Calculated properties

BEEF-vdW run on Hf₃ZrS₅Te₃ [No. 6], neutral missing hafnium atom (4-fold site), pure-element reservoirs, 24-atom supercell (remark: doubtful: it includes the strain energy of another functional's geometry) finished: defect formation energy = 5.1 eV
r2SCAN meta-GGA run on AuCu₂Mg [No. 22] finished: N(E) within ~0.4 eV of E_F = 0.286 states/eV per atom, Hill shear modulus = 36.95 GPa, isotropic Young's modulus in the Voigt–Reuss–Hill (VRH) scheme = 100.5 GPa, VRH Poisson's ratio = 0.360, longitudinal wave speed c_L in a polycrystal = 4.095 km s⁻¹, polycrystalline shear wave velocity = 1.917 km s⁻¹
MS-B86bl run on AgGeSiP₃ [No. 8] (remark: doubtful: it includes the strain energy of another functional's geometry) finished: formation energy = 0.0 eV/atom
r2SCAN meta-GGA run on YPt₂Cu (100) surface [No. 139], d_slab = 10.2 Å finished: γ_surf = 1.6 J/m^2
BEEF-vdW run on β-zinc molybdate, titanium on the zinc site, 1 out of 4 (remark: doubtful: the moment doesn't fit the electron count, so bands are partly filled on this k-mesh) finished: net spin magnetisation per cell = 1.015 μB, highest spin moment of any atom = 0.693 μB
HSE06 hybrid DFT run on In2S3 [I41/amd] (remark: doubtful: it includes the strain energy of another functional's geometry) finished: formation energy = -0.7 eV/atom [experimental value: formation enthalpy = -355.6 kJ/mol (298 K)]
DFT-LDA run on Sn₅Ge₄Si₃ [No. 8], bismuth on the tin site (next to 1 Ge and 3 Sn), 1 out of 15 (remark: doubtful: it includes the strain energy of another functional's geometry) finished: substitution energy = 0.6 eV
SCAN+rVV10 run on Ti₂Ru₃Ni₂Al₃ [No. 12] finished: calculated energy band gap = 0.0 eV
vdW-DF run on orthorhombic CaVO₃ [No. 62], chlorine on the oxygen site (5-fold site), 8.33% Cl doping finished: N(E) within ~0.4 eV of E_F = 0.347 states/eV per atom, near-E_F spin polarization = 80.39 %, net spin magnetisation per cell = 4.995 μB, highest spin moment of any atom = 1.278 μB
rMS-RPBEl run on Ba₂Rh₃PdSb₄ [No. 115] finished: N(E) within ~0.4 eV of E_F = 0.624 states/eV per atom
r2SCAN meta-GGA run on In2Ga4AsSb5 [P3m1], Bi substituting for Sb (site 3 of 5), 1 in 15 finished: length of lattice vector a = 4.371 Å, unit cell dimension c = 21.77 Å, ⟨d⟩ from the doped site to its 4 NNs = 2.801 Å, relative change in mean atomic volume = 0.456 %
GW (G0W0 from r2SCAN) run on Tl2Au4S3 [Pmmn], Ni substituting for Au (site 2 of 2), 1 in 16 finished: calculated widest gap in the density of states around E_F = 0.761 eV, calculated HOMO-LUMO gap = 0.761 eV [experimental value: undoped Tl2Au4S3 (phase not stated): band gap = 1.63 eV (direct)]
PET-OMat-S (machine-learned potential) run on SnGe₉ [No. 119], aluminum on the tin site, 1 out of 5 finished: substitution energy = -0.1 eV
r2SCAN meta-GGA run on YNiP [P63/mmc], neutral P-on-Ni antisite, 36-atom cell, from the pure elements finished: defect formation energy = 1.4 eV
r2SCAN meta-GGA run on Sr2Ca2S3O [Imm2] finished: hole eff. mass (directional harmonic avg.) = 0.857 m_0
DFT (PBEsol) run on LiCo₆Ge₆ [No. 162], gallium on the germanium site (site 3 of 3), 1 out of 18 finished: N(E) within ~0.4 eV of E_F = 0.817 states/eV per atom